| Formula | System | Functional | Remark | Result |
|---|---|---|---|---|
| Si(110) surface with each topmost Si atom bonded to one H atom | etch step F2(g) → F (on a further H) + F (on the site's neighbour Si), with the surface's Si-H parted, which frees HF (the first reaction of F2 near the Si-Si chain bond of (*Si)(*SiH)2SiF), 1.25 nm² surface cell | r²SCAN+rVV10 | - | dipole change Δμ per cell along the outward surface normal (adsorbed-product state minus starting surface) -0.31 e Å |
| Ge(111) surface with each topmost Ge atom bonded to one H atom | etch step (*Ge)3GeF + HF(g) + HF(g) → (*Ge)2GeF2 + *GeH + HF(g) (HF breaking the Ge-Ge back bond, with a second HF as the proton's relay), 1.25 nm² surface cell | r²SCAN+rVV10 | - | change Δp in the outward component of the cell's electric dipole moment from the starting surface to the activated complex -0.43 e Å; dipole moment change Δμ_z per cell (z pointing out of the surface, after minus before the step, any volatile product removed) -0.12 e Å |
| α-cristobalite SiO2(101) surface with 4.9 single silanols/nm² | etch step (*O)3SiF + HCl(g) + NH3(g) → (*O)2SiClF + *OH + NH3(g) (HCl breaking the Si-O back bond, with NH3 as the proton's relay), 1.63 nm² surface cell | r²SCAN+rVV10 | the saddle covers only a later part of the step | change Δp in the outward component of the cell's electric dipole moment from the starting surface to the activated complex 0.23 e Å |
| NH2/NH-terminated a-Si3N4 (4.3 NH2 nm⁻², 4.3 NH nm⁻²) | etch step (*N)3Si(NH2) + HF(g) → (*N)2SiF(NH2) + *NH (HF breaking the Si-N back bond), surface Si with pre-reaction bonds to N of 1.73, 1.73, 1.79 and 1.79 Å, of which the 1.79 Å one breaks, lateral cell area 1.16 nm² | r²SCAN+rVV10 | its edge-sharing tetrahedra may be unusually reactive; one patch of a glass that a learned potential made; one site of one small amorphous model; the surface is metastable, as it has a lower form | dipole change Δμ per cell along the outward surface normal (adsorbed-product state minus starting surface) 0.05 e Å |
| clean Si(001)-2×1, calculated in a cell of four dimers | neutral Ge atom on Si's site, 1.18 nm² cell | r²SCAN+rVV10 | - | change in the cell's outward dipole (with Ge in the top atomic layer, from the slab with Ge in the ninth atomic layer) 0.02 e Å; change in the cell's outward dipole (with Ge in the second atomic layer, from the slab with Ge in the ninth atomic layer) 0.01 e Å; change in the cell's outward dipole (with Ge in the third atomic layer (between the dimer rows), from the slab with Ge in the ninth atomic layer) 0.01 e Å; change in the cell's outward dipole (with Ge in the third atomic layer (under a dimer row), from the slab with Ge in the ninth atomic layer) -0.02 e Å; change in the cell's outward dipole (with Ge in the fourth atomic layer (between the dimer rows), from the slab with Ge in the ninth atomic layer) 0.01 e Å; change in the cell's outward dipole (with Ge in the fourth atomic layer (under a dimer row), from the slab with Ge in the ninth atomic layer) 0.00 e Å |